DFT results

compound  symmetry  system  theory  remark  lowest plasmon resonance energy (max-conductivity or avg. polarization) [eV]
indium nitride In2N  P3m1, #156  -  r2SCAN+rVV10, for the best-conducting or the mean polarisation  -  13.81
CaBC7  P-6m2, #187  wavelength: 633, thickness: 10  PBEsol, for the best-conducting or the mean polarisation  -  1.82
lithium nickel boride LiNiB  Cmcm, #63  -  r2SCAN, for the best-conducting or the mean polarisation  above a zero of ε1 at 2.80 eV that is too damped to count  11.17
lithium platinum boride Li2Pt2B  P4/mbm, #127  wavelength: 633, thickness: 10  PBEsol, for the best-conducting or the mean polarisation  -  1.14
calcium nickel silicide CaNi2Si2  I4/mmm, #139  -  r2SCAN, for the best-conducting or the mean polarisation  -  16.73
magnesium nitride MgN6  P63/m, #176  wavelength: 800, thickness: 10  PBEsol, for the best-conducting or the mean polarisation  -  3.61
calcium nickel germanide CaNi2Ge2  I4/mmm, #139  -  r2SCAN, for the best-conducting or the mean polarisation  -  16.06
sodium indium tantalum sulfide NaInTa2S4  R-3m, #166  -  r2SCAN+rVV10, for the best-conducting or the mean polarisation  above a zero of ε1 at 1.48 eV that is too damped to count  20.12
CaNiGaGe  Cmcm  -  r2SCAN, for the best-conducting or the mean polarisation  above a zero of ε1 at 2.49 eV that is too damped to count  13.48
magnesium palladium zinc germanide MgPdZnGe  F-43m, #216  -  r2SCAN, for the best-conducting or the mean polarisation  -  12.83
Li-Lu-Ir compound Li25Lu6Ir5  P4/mmm, #123  -  r2SCAN, for the best-conducting or the mean polarisation  above a zero of ε1 at 3.47 eV that is too damped to count  10.57
yttrium telluride YTe5  P4/nmm, #129  -  r2SCAN+rVV10, for the best-conducting or the mean polarisation  -  17.05
lithium nickel antimonide LiNiSb  F-43m, #216  -  r2SCAN, for the best-conducting or the mean polarisation  -  15.42
ZrNiP  Pnma  -  r2SCAN, for the best-conducting or the mean polarisation  above a zero of ε1 at 0.65 eV that is too damped to count  20.11
tantalum ruthenium silicide TaRuSi  Pnma, #62  -  r2SCAN, for the best-conducting or the mean polarisation  above a zero of ε1 at 0.84 eV that is too damped to count  23.38
Ca-Pt-In compound CaPtIn2  Cmcm, #63  -  r2SCAN, for the best-conducting or the mean polarisation  -  11.98
Mg-Au-Al compound Mg2Au2Al  I4mm, #107  -  r2SCAN, for the best-conducting or the mean polarisation  -  10.44
Nb-Re-Al compound Nb2ReAl  Fm-3m, #225  wavelength: 633, thickness: 10  PBEsol, for the best-conducting or the mean polarisation  -  19.83
SrCaAl4  F-43m  -  r2SCAN, for the best-conducting or the mean polarisation  -  12.87
barium tantalum oxide BaTaO3  Pm-3m, #221  -  r2SCAN, for the best-conducting or the mean polarisation  -  2.04
rhodium palladium silicide RhPdSi  P-62m, #189  -  r2SCAN, for the best-conducting or the mean polarisation  -  17.80
lithium osmium boride LiOsB  P4/nmm, #129  -  r2SCAN+rVV10, for the best-conducting or the mean polarisation  above a zero of ε1 at 1.59 eV that is too damped to count  21.74
NiSiTe  F-43m  wavelength: 633, thickness: 10  PBEsol, for the best-conducting or the mean polarisation  above a zero of ε1 at 0.13 eV that is too damped to count  18.16
ThRu3Si2  P6/mmm  -  r2SCAN, for the best-conducting or the mean polarisation  -  17.42
Zr2ScCTe  Cmcm, #63  -  r2SCAN, for the best-conducting or the mean polarisation  -  17.91
Zr-Be compound ZrBe5  P6/mmm, #191  -  r2SCAN+rVV10, for the best-conducting or the mean polarisation  -  18.27
Sc-Zr-Pt-Cu compound Sc2Zr2Pt3Cu  Pn-3m, #224  -  r2SCAN, for the best-conducting or the mean polarisation  above a zero of ε1 at 2.61 eV that is too damped to count  13.18
Rb2C6H  P-3m1, #164  -  r2SCAN+rVV10, for the best-conducting or the mean polarisation  -  2.41
nickel sulfide Ni3S8  R-3, #148  wavelength: 633, thickness: 200  r2SCAN, for the best-conducting or the mean polarisation  above a zero of ε1 at 0.76 eV that is too damped to count  22.11
K3Au2Hg  Cmcm  -  r2SCAN+rVV10, for the best-conducting or the mean polarisation  -  7.06
NbTe2  R-3m  -  r2SCAN+rVV10, for the best-conducting or the mean polarisation  -  18.23
Mg-Pd-Cd compound MgPdCd  P4/nmm, #129  wavelength: 800, thickness: 10  PBEsol, for the best-conducting or the mean polarisation  -  7.95